Relaxed structures from a DFT study of these cases:
- interstitial S in WSi2 (I4/mmm)
- a neutral Si vacancy in WSi2 (I4/mmm)
- S trapped at a vacancy of Si in WSi2 (I4/mmm)
- a neutral W vacancy in WSi2 (I4/mmm)
- S trapped at a vacancy of W in WSi2 (I4/mmm)
- S migration by the interstitial mechanism in WSi2 (I4/mmm)

They can include metastable forms, forms that only their symmetry keeps from distorting, and reference structures, such as a clean host or a free molecule. Many lattices were held, and may come from another functional. Learned potentials proposed many of the starting structures, and made any amorphous part.

A supercell (1 S, 128 Si and 64 W atoms), relaxed in r2SCAN:
193
Lattice="0 12.8529 -7.8052 0 12.8529 7.8052 12.8529 0 7.8052" pbc="T T T"
W 0.019 12.853 -7.781
Si 0.006 9.633 -5.184
Si 0.006 12.852 -5.179
Si 3.224 12.852 -5.187
Si 0.005 16.072 -5.184
W 1.617 11.247 -3.902
W 1.617 14.459 -3.902
Si 0.003 6.435 -2.613
Si 0.003 9.636 -2.62
Si 3.217 9.64 -2.613
Si 0.003 12.853 -2.615
Si 3.219 12.853 -2.612
Si 6.411 12.853 -2.611
Si 0.003 16.069 -2.62
Si 3.217 16.065 -2.613
Si 0.003 19.27 -2.613
Si 1.617 4.838 -1.287
Si 1.616 8.031 -1.299
Si 4.817 8.032 -1.29
Si 1.606 11.245 -1.295
Si 4.816 11.242 -1.285
Si 1.606 14.46 -1.295
Si 4.816 14.463 -1.285
Si 1.616 17.674 -1.299
Si 4.817 17.673 -1.29
Si 1.617 20.868 -1.287
Si 8 11.159 -1.242
Si 8 14.546 -1.242
W 0.02 3.243 0.027
W 3.226 3.224 0.012
W 0.01 6.425 -0.002
W 3.222 6.425 -0.003
W 6.417 6.428 -0.003
W 0.02 9.615 -0.031
W 3.217 9.639 -0.001
W 6.414 9.628 0.012
W 9.62 9.609 0.028
W 0.002 12.852 -0.018
W 3.212 12.852 0
W 6.421 12.852 0.005
W 9.622 12.852 0.024
W 0.02 16.09 -0.031
W 3.217 16.066 -0.001
W 6.414 16.077 0.012
W 9.62 16.096 0.028
W 0.01 19.28 -0.002
W 3.222 19.28 -0.003
W 6.417 19.278 -0.003
W 0.02 22.462 0.028
W 3.226 22.481 0.012
Si 1.618 1.61 1.308
Si 1.619 4.832 1.3
Si 4.825 4.824 1.292
Si 1.624 8.014 1.275
Si 4.815 8.028 1.292
Si 8.021 8.02 1.3
Si 1.597 11.244 1.277
Si 4.813 11.248 1.292
Si 8.022 11.243 1.308
Si 11.246 11.245 1.314
Si 1.597 14.461 1.277
Si 4.813 14.457 1.292
Si 8.022 14.463 1.308
Si 11.246 14.46 1.314
Si 1.623 17.691 1.276
Si 4.815 17.677 1.292
Si 8.021 17.685 1.3
Si 1.619 20.873 1.3
Si 4.825 20.881 1.292
Si 1.618 24.096 1.308
Si 0.05 9.563 2.547
Si 0.05 16.142 2.547
Si 3.219 3.214 2.618
Si 6.419 3.225 2.608
Si 0.007 6.422 2.612
Si 3.221 6.423 2.614
Si 6.419 6.429 2.614
Si 9.633 6.43 2.612
Si 3.221 9.627 2.608
Si 6.421 9.638 2.618
Si 9.634 9.633 2.621
Si 3.196 12.852 2.612
Si 6.416 12.852 2.618
Si 9.634 12.853 2.626
Si 3.221 16.078 2.608
Si 6.421 16.067 2.618
Si 9.634 16.072 2.621
Si 0.007 19.283 2.612
Si 3.221 19.282 2.613
Si 6.419 19.276 2.613
Si 9.633 19.275 2.612
Si 3.219 22.491 2.618
Si 6.419 22.48 2.608
W 4.832 1.607 3.905
W 8.046 1.621 3.907
W 1.616 4.822 3.904
W 4.82 4.82 3.903
W 8.016 4.83 3.898
W 11.246 4.876 3.914
W 1.624 8.023 3.898
W 4.82 8.032 3.903
W 8.024 8.03 3.904
W 11.246 8.038 3.9
W 1.594 11.231 3.907
W 4.808 11.245 3.905
W 8.023 11.246 3.903
W 11.246 11.243 3.901
W 1.594 14.474 3.907
W 4.808 14.46 3.905
W 8.023 14.459 3.903
W 11.246 14.462 3.901
W 1.624 17.682 3.898
W 4.82 17.673 3.903
W 8.024 17.675 3.904
W 11.246 17.667 3.9
W 11.246 20.829 3.914
W 1.616 20.883 3.904
W 4.82 20.885 3.903
W 8.016 20.876 3.898
W 4.832 24.098 3.905
W 8.046 24.084 3.907
Si 6.421 3.223 5.189
Si 9.623 3.253 5.199
Si 3.221 6.422 5.192
Si 6.419 6.43 5.192
Si 9.637 6.435 5.192
Si 0.017 9.599 5.198
Si 3.219 9.629 5.189
Si 6.423 9.64 5.192
Si 9.637 9.636 5.185
Si 3.229 12.853 5.194
Si 6.421 12.852 5.193
Si 9.637 12.853 5.19
Si 0.017 16.106 5.198
Si 3.219 16.076 5.189
Si 6.423 16.065 5.192
Si 9.637 16.069 5.185
Si 3.221 19.283 5.192
Si 6.419 19.275 5.192
Si 9.637 19.27 5.192
Si 6.421 22.482 5.189
Si 9.623 22.452 5.198
Si 0.396 12.853 5.39
Si 8.023 4.837 6.518
Si 11.246 4.844 6.519
Si 4.822 8.032 6.515
Si 8.024 8.031 6.507
Si 11.246 8.029 6.506
Si 4.824 11.242 6.52
Si 8.034 11.245 6.51
Si 11.246 11.236 6.504
Si 4.824 14.463 6.52
Si 8.034 14.46 6.51
Si 11.246 14.47 6.504
Si 4.822 17.673 6.515
Si 8.024 17.674 6.507
Si 11.246 17.676 6.506
Si 8.023 20.868 6.518
Si 11.246 20.861 6.519
Si 11.246 1.746 6.611
Si 1.64 11.159 6.563
Si 1.64 14.546 6.563
Si 11.246 23.96 6.611
W 9.629 6.425 7.803
W 6.423 9.639 7.804
W 9.62 9.615 7.774
W 3.219 12.852 7.81
W 6.428 12.853 7.805
W 9.638 12.853 7.787
W 6.423 16.066 7.804
W 9.62 16.09 7.774
W 9.63 19.28 7.804
Si 11.246 4.84 9.105
Si 8.016 8.014 9.081
Si 11.246 8.018 9.074
Si 4.827 11.248 9.097
Si 8.043 11.244 9.082
Si 11.246 11.212 9.052
Si 4.827 14.457 9.097
Si 8.043 14.461 9.082
Si 11.246 14.493 9.053
Si 8.016 17.691 9.081
Si 11.246 17.687 9.074
Si 11.246 20.866 9.105
Si 9.589 9.563 10.352
Si 6.444 12.852 10.418
Si 9.693 12.852 10.389
Si 12.8 12.852 10.389
Si 9.59 16.142 10.352
W 11.246 10.906 11.53
W 11.246 14.799 11.53
S 11.247 12.852 12.536
Si 9.245 12.853 13.195

A supercell (1 S, 127 Si and 64 W atoms), relaxed in r2SCAN:
192
Lattice="0 12.8529 -7.8052 0 12.8529 7.8052 12.8529 0 7.8052" pbc="T T T"
W 0 12.848 -7.801
Si 0 12.872 -5.193
Si 3.218 12.858 -5.186
Si 0 16.068 -5.191
S 0 9.64 -5.141
W 1.581 8.059 -3.922
W 1.581 11.221 -3.921
W 4.812 11.248 -3.901
W 1.608 14.452 -3.901
W 4.818 14.458 -3.902
W 1.606 17.67 -3.902
Si 0 6.423 -2.613
Si 3.216 9.64 -2.613
Si 0 12.856 -2.613
Si 3.217 12.857 -2.61
Si 6.427 12.854 -2.613
Si 0 16.065 -2.613
Si 3.214 16.067 -2.613
Si 0 19.277 -2.614
Si 0 9.639 -2.522
Si 1.607 4.819 -1.287
Si 1.612 8.027 -1.283
Si 4.821 8.033 -1.287
Si 4.821 11.247 -1.287
Si 8.031 11.248 -1.29
Si 1.612 11.252 -1.283
Si 1.607 14.461 -1.287
Si 4.82 14.46 -1.288
Si 8.028 14.465 -1.291
Si 1.608 17.671 -1.29
Si 4.825 17.668 -1.291
Si 1.601 20.891 -1.291
W 0 3.211 0.001
W 3.213 3.214 0
W 0 6.427 -0.002
W 3.211 6.428 0
W 6.426 6.426 0
W -0.001 9.64 0.015
W 3.213 9.64 -0.002
W 6.429 9.64 0.001
W 9.645 9.64 0.004
W 0 12.853 -0.002
W 3.212 12.851 0
W 6.426 12.854 0
W 9.635 12.857 -0.002
W 0 16.069 0.001
W 3.213 16.066 0
W 6.426 16.066 0
W 0 19.285 0.004
W 3.216 19.276 -0.002
W 0 22.492 0.024
W 3.207 22.493 0.004
Si 1.609 1.611 1.288
Si 1.607 4.82 1.29
Si 4.82 4.819 1.29
Si 1.607 8.032 1.294
Si 4.82 8.033 1.29
Si 8.028 8.031 1.288
Si 1.607 11.247 1.294
Si 4.82 11.247 1.29
Si 8.028 11.249 1.288
Si 11.2 11.293 1.264
Si 1.607 14.46 1.29
Si 4.82 14.46 1.29
Si 8.032 14.461 1.289
Si 11.243 14.464 1.288
Si 1.609 17.668 1.288
Si 4.821 17.672 1.289
Si 8.032 17.672 1.29
Si 1.652 20.84 1.265
Si 4.824 20.884 1.288
Si 1.652 24.145 1.265
Si 3.214 3.214 2.614
Si 6.426 3.213 2.614
Si 0 6.428 2.614
Si 3.213 6.426 2.615
Si 6.425 6.425 2.614
Si 9.634 6.422 2.619
Si 0 9.64 2.622
Si 3.212 9.64 2.614
Si 6.424 9.64 2.614
Si 9.621 9.64 2.612
Si 0 12.852 2.614
Si 3.213 12.853 2.615
Si 6.426 12.854 2.614
Si 9.634 12.858 2.619
Si 0 16.064 2.614
Si 3.214 16.066 2.614
Si 6.426 16.066 2.614
Si 9.638 16.067 2.614
Si -0.001 19.261 2.612
Si 3.218 19.274 2.619
Si 6.427 19.278 2.614
Si 9.639 19.279 2.615
Si 3.231 22.492 2.612
Si 6.428 22.493 2.614
W 8.032 1.607 3.902
W 4.82 4.819 3.902
W 8.034 4.822 3.903
W 11.245 4.828 3.905
W 1.607 8.033 3.907
W 4.822 8.034 3.904
W 8.04 8.032 3.905
W 11.272 8.059 3.884
W 1.607 11.247 3.907
W 4.822 11.246 3.904
W 8.041 11.248 3.904
W 11.272 11.221 3.884
W 1.606 14.462 3.904
W 4.82 14.46 3.902
W 8.035 14.458 3.903
W 11.245 14.452 3.905
W 1.608 17.68 3.904
W 4.818 17.674 3.903
W 8.032 17.672 3.902
W 11.246 17.67 3.904
W 4.812 20.885 3.905
W 8.03 20.887 3.904
W 11.246 20.886 3.907
W 8.03 24.099 3.903
Si 6.426 3.213 5.191
Si 9.638 3.212 5.192
Si 3.214 6.426 5.191
Si 6.425 6.426 5.192
Si 9.635 6.423 5.195
Si 0 9.64 5.205
Si 3.215 9.64 5.191
Si 6.427 9.64 5.192
Si 9.636 9.64 5.192
Si 0 12.855 5.191
Si 3.214 12.854 5.191
Si 6.425 12.854 5.192
Si 9.636 12.857 5.195
Si 0 16.067 5.192
Si 3.214 16.065 5.192
Si 6.426 16.066 5.191
Si 9.638 16.067 5.192
Si 3.217 19.276 5.195
Si 6.427 19.278 5.192
Si 9.639 19.279 5.191
Si 6.425 22.493 5.192
Si 9.637 22.493 5.191
Si 11.244 1.609 6.515
Si 8.032 4.819 6.517
Si 11.245 4.819 6.518
Si 4.822 8.031 6.515
Si 8.031 8.033 6.518
Si 11.24 8.027 6.522
Si 1.601 11.241 6.514
Si 4.822 11.248 6.515
Si 8.031 11.247 6.518
Si 11.24 11.252 6.522
Si 1.608 14.462 6.515
Si 4.825 14.465 6.514
Si 8.032 14.46 6.517
Si 11.245 14.461 6.518
Si 4.82 17.672 6.518
Si 8.028 17.668 6.514
Si 11.244 17.671 6.515
Si 8.031 20.884 6.515
Si 11.251 20.891 6.514
Si 11.251 24.094 6.514
W 9.639 3.214 7.805
W 6.427 6.426 7.805
W 9.641 6.428 7.805
W 6.423 9.64 7.806
W 9.64 9.64 7.803
W 3.217 12.857 7.804
W 6.427 12.853 7.805
W 9.641 12.851 7.805
W 6.426 16.066 7.806
W 9.639 16.066 7.805
W 9.636 19.275 7.803
Si 11.245 4.82 9.095
Si 8.033 8.033 9.095
Si 11.245 8.032 9.099
Si 4.824 11.249 9.093
Si 8.033 11.247 9.095
Si 11.245 11.247 9.099
Si 4.821 14.461 9.094
Si 8.032 14.46 9.095
Si 11.245 14.46 9.095
Si 8.032 17.672 9.094
Si 11.243 17.668 9.093
Si 11.2 20.84 9.07
Si 9.64 9.64 10.42
Si 6.427 12.854 10.419
Si 9.639 12.853 10.42
Si 9.638 16.066 10.419
W 11.246 11.247 11.712
W 11.246 14.462 11.709
Si 9.639 12.854 12.996

A supercell (1 S, 128 Si and 63 W atoms), relaxed in r2SCAN:
192
Lattice="0 12.8529 -7.8052 0 12.8529 7.8052 12.8529 0 7.8052" pbc="T T T"
Si -0.001 9.629 -5.193
Si -0.001 12.853 -5.241
Si 3.223 12.853 -5.193
Si -0.001 16.076 -5.193
W 1.609 8.027 -3.894
W 1.606 11.246 -3.911
W 4.825 11.243 -3.894
W 1.606 14.46 -3.911
W 4.825 14.463 -3.894
W 1.609 17.678 -3.894
Si -0.001 6.423 -2.61
Si -0.001 9.634 -2.616
Si 3.213 9.639 -2.615
Si -0.001 12.853 -2.643
Si 3.218 12.853 -2.616
Si 6.429 12.853 -2.61
Si -0.001 16.071 -2.616
Si 3.213 16.067 -2.615
Si -0.001 19.282 -2.61
Si 1.614 4.824 -1.289
Si 1.607 8.031 -1.288
Si 4.82 8.032 -1.288
Si 1.608 11.244 -1.301
Si 4.821 11.245 -1.288
Si 8.028 11.238 -1.289
Si 1.608 14.461 -1.301
Si 4.821 14.461 -1.288
Si 8.028 14.467 -1.289
Si 1.607 17.674 -1.288
Si 4.82 17.673 -1.288
Si 1.614 20.881 -1.289
W 3.235 3.235 0.007
W -0.001 3.26 0.016
W -0.001 6.419 0.007
W 3.214 6.432 0.003
W 6.426 6.426 0.002
W -0.001 9.639 -0.006
W 3.213 9.639 -0.001
W 6.42 9.638 0.003
W 9.617 9.617 0.007
W -0.001 12.853 -0.026
W 3.213 12.853 -0.006
W 6.433 12.853 0.006
W 9.592 12.853 0.016
W -0.001 16.066 -0.006
W 3.213 16.066 -0.001
W 6.42 16.067 0.003
W 9.617 16.088 0.007
W -0.001 19.286 0.007
W 3.214 19.273 0.003
W 6.426 19.279 0.002
W -0.001 22.445 0.016
W 3.235 22.47 0.007
Si 1.575 1.575 1.263
Si 1.617 4.826 1.301
Si 4.824 4.825 1.295
Si 1.606 8.031 1.29
Si 4.821 8.031 1.291
Si 8.027 8.028 1.295
Si 1.616 11.236 1.276
Si 4.821 11.246 1.29
Si 8.026 11.235 1.301
Si 11.277 11.277 1.263
Si 11.277 14.428 1.263
Si 1.616 14.469 1.276
Si 4.821 14.46 1.29
Si 8.026 14.471 1.301
Si 1.606 17.675 1.29
Si 4.821 17.674 1.29
Si 8.027 17.677 1.295
Si 1.617 20.879 1.301
Si 4.824 20.881 1.295
Si 1.575 24.13 1.263
Si -0.001 12.853 2.508
Si 3.201 3.201 2.608
Si 6.428 3.215 2.617
Si -0.001 6.425 2.617
Si 3.215 6.428 2.617
Si 6.426 6.426 2.616
Si 9.637 6.424 2.617
Si -0.001 9.634 2.609
Si 3.219 9.633 2.609
Si 6.423 9.637 2.617
Si 9.651 9.651 2.608
Si 3.217 12.853 2.609
Si 6.427 12.853 2.617
Si 9.629 12.853 2.612
Si -0.001 16.071 2.609
Si 3.219 16.073 2.609
Si 6.423 16.068 2.617
Si 9.651 16.054 2.608
Si -0.001 19.28 2.617
Si 3.215 19.277 2.617
Si 6.426 19.279 2.616
Si 9.637 19.281 2.617
Si 3.201 22.504 2.608
Si 6.428 22.49 2.617
W 8.035 1.608 3.905
W 4.82 4.82 3.905
W 8.03 4.822 3.905
W 11.244 4.817 3.905
W 1.607 8.036 3.905
W 4.821 8.031 3.905
W 8.032 8.032 3.905
W 11.242 8.027 3.911
W 1.617 11.235 3.88
W 4.816 11.244 3.905
W 8.027 11.243 3.911
W 11.245 11.246 3.894
W 1.617 14.47 3.88
W 4.816 14.461 3.905
W 8.027 14.463 3.911
W 11.245 14.459 3.894
W 1.607 17.67 3.905
W 4.821 17.675 3.905
W 8.032 17.673 3.905
W 11.242 17.678 3.911
W 4.82 20.885 3.905
W 8.03 20.884 3.905
W 11.244 20.888 3.905
W 8.035 24.097 3.905
Si -0.001 12.852 4.893
Si 6.424 3.215 5.195
Si 9.631 3.221 5.195
Si 3.214 6.425 5.195
Si 6.426 6.426 5.194
Si 9.637 6.428 5.195
Si 3.22 9.632 5.195
Si 6.427 9.638 5.195
Si 9.638 9.639 5.19
Si -0.001 9.651 5.213
Si 3.201 12.853 5.213
Si 6.423 12.853 5.195
Si 9.634 12.853 5.189
Si -0.001 16.054 5.213
Si 3.22 16.073 5.195
Si 6.427 16.067 5.195
Si 9.638 16.067 5.19
Si 3.214 19.28 5.195
Si 6.426 19.279 5.194
Si 9.637 19.278 5.195
Si 6.424 22.491 5.195
Si 9.631 22.485 5.195
Si 11.201 1.651 6.55
Si 8.028 4.824 6.52
Si 11.238 4.824 6.516
Si 4.823 8.029 6.52
Si 8.032 8.032 6.517
Si 11.244 8.031 6.517
Si 1.65 11.201 6.55
Si 4.823 11.238 6.516
Si 8.03 11.245 6.517
Si 11.244 11.244 6.504
Si 1.65 14.504 6.55
Si 4.823 14.467 6.516
Si 8.03 14.461 6.517
Si 11.244 14.461 6.504
Si 4.823 17.677 6.52
Si 8.032 17.673 6.517
Si 11.244 17.674 6.517
Si 8.028 20.882 6.52
Si 11.238 20.881 6.516
Si 11.201 24.054 6.55
S -0.001 12.852 6.962
W 9.638 6.432 7.809
W 6.431 9.638 7.809
W 9.639 9.639 7.804
W 3.259 12.853 7.822
W 6.419 12.853 7.812
W 9.639 12.853 7.799
W 6.431 16.067 7.809
W 9.639 16.066 7.804
W 9.638 19.273 7.809
Si 11.234 4.826 9.106
Si 8.03 8.031 9.096
Si 11.245 8.031 9.095
Si 4.825 11.235 9.106
Si 8.03 11.246 9.095
Si 11.236 11.236 9.081
Si 4.825 14.471 9.106
Si 8.03 14.46 9.095
Si 11.236 14.469 9.081
Si 8.03 17.674 9.096
Si 11.245 17.675 9.095
Si 11.234 20.879 9.106
Si 9.632 9.633 10.414
Si 6.424 12.853 10.422
Si 9.634 12.853 10.414
Si 9.632 16.073 10.414
W 11.235 11.235 11.685
W 11.235 14.47 11.685
Si 9.65 12.853 13.018
